DFT results

| Crystal | System | Functional | Result |
|---|---|---|---|
| Sc-substituted GaN in the layered hexagonal phase, kept flat, with Sc at 50% cation-site occupancy | stress-free, Ga$_{24}$Sc$_{24}$N$_{48}$ SQS supercell, one configuration | r2SCAN+rVV10 | average AIM (Bader) charge of Ga 1.66 e; average AIM (Bader) charge of Sc 1.89 e; average AIM (Bader) charge of N -1.78 e |
| zinc and titanium co-doped GaN, hexagonal BN-like polymorph with planarity enforced, 4.17% and 4.17% of cation sites respectively | stress-free, Ga$_{44}$Zn$_{2}$Ti$_{2}$N$_{48}$ SQS supercell, one configuration | r2SCAN+rVV10 | average AIM (Bader) charge of Ga 1.71 e; average AIM (Bader) charge of Zn 1.14 e; average AIM (Bader) charge of Ti 2.07 e; average AIM (Bader) charge of N -1.70 e |
| Ga-substituted polar orthorhombic Hf$_{0.5}$Zr$_{0.5}$O$_{2}$ with Ga on 6.25% of cation sites and 1.56% of the O sites vacant to compensate it | (001) film, ε$_{xx}$ = ε$_{yy}$ = -1%, single SQS cell (Hf$_{15}$Zr$_{15}$Ga$_{2}$O$_{63}$) | r2SCAN+rVV10 | average AIM (Bader) charge of Ga 2.01 e; average AIM (Bader) charge of Hf 2.73 e; average AIM (Bader) charge of Zr 2.68 e; average AIM (Bader) charge of O -1.35 e |
| zinc- and titanium-codoped wurtzite GaN, with 8.33% and 8.33% of cation sites occupied, respectively | (0001) film, ε$_{xx}$ = ε$_{yy}$ = 0%, single SQS cell (Ga$_{40}$Zn$_{4}$Ti$_{4}$N$_{48}$) | r2SCAN+rVV10 | average AIM (Bader) charge of Ga 1.67 e; average AIM (Bader) charge of Zn 1.12 e; average AIM (Bader) charge of Ti 2.04 e; average AIM (Bader) charge of N -1.65 e |
| wurtzite GaN with Yb on 16.7% of the cation sites | stress-free, one quasi-random Ga40Yb8N48 cell | r2SCAN+rVV10 | average AIM (Bader) charge of Ga 1.64 e; average AIM (Bader) charge of Yb 1.94 e; average AIM (Bader) charge of N -1.69 e |
| wz-GaN with a cation-site Yb concentration of 33.3% | stress-free, Ga$_{32}$Yb$_{16}$N$_{48}$ SQS supercell, one configuration | r2SCAN+rVV10 | average AIM (Bader) charge of Ga 1.63 e; average AIM (Bader) charge of Yb 1.92 e; average AIM (Bader) charge of N -1.73 e |
| Y-substituted GaN in the layered hexagonal phase, kept flat, with Y at 33.3% cation-site occupancy | ε$_{xx}$ = ε$_{yy}$ = -2% referred to the wurtzite phase's (0001) plane, one SQS realization, Ga$_{32}$Y$_{16}$N$_{48}$ | r2SCAN+rVV10 | average AIM (Bader) charge of Ga 1.59 e; average AIM (Bader) charge of Y 1.99 e; average AIM (Bader) charge of N -1.73 e |
| GaN:Mg (rock salt, 12.5 cation% Mg, 4.17% of N sites vacant for charge compensation) | stress-free, Ga$_{42}$Mg$_{6}$N$_{46}$ SQS supercell, one configuration | r2SCAN+rVV10 | average AIM (Bader) charge of Ga 1.71 e; average AIM (Bader) charge of Mg 1.72 e; average AIM (Bader) charge of N -1.79 e |
| wz-GaN with a cation-site Y concentration of 16.7% | (0001) film, ε$_{xx}$ = ε$_{yy}$ = -3%, single SQS cell (Ga$_{40}$Y$_{8}$N$_{48}$) | r2SCAN+rVV10 | average AIM (Bader) charge of Ga 1.65 e; average AIM (Bader) charge of Y 1.98 e; average AIM (Bader) charge of N -1.70 e |
| wz-GaN with a cation-site In concentration of 33.3% | (0001) film, ε$_{xx}$ = ε$_{yy}$ = -3%, single SQS cell (Ga$_{32}$In$_{16}$N$_{48}$) | r2SCAN+rVV10 | average AIM (Bader) charge of Ga 1.67 e; average AIM (Bader) charge of In 1.57 e; average AIM (Bader) charge of N -1.63 e |
| B1-phase Ga$_{0.75}$Sc$_{0.25}$N with La occupying 2.08% of cation sites | stress-free, Ga$_{35}$Sc$_{12}$LaN$_{48}$ SQS supercell, one configuration | r2SCAN+rVV10 | average AIM (Bader) charge of Ga 1.70 e; average AIM (Bader) charge of Sc 1.92 e; average AIM (Bader) charge of La 1.80 e; average AIM (Bader) charge of N -1.76 e |
| wurtzite GaN with As on 2.08% of the anion sites | stress-free, Ga48N47As cell | r2SCAN+rVV10 | average AIM (Bader) charge of Ga 1.65 e; average AIM (Bader) charge of N -1.66 e; average AIM (Bader) charge of As -1.02 e |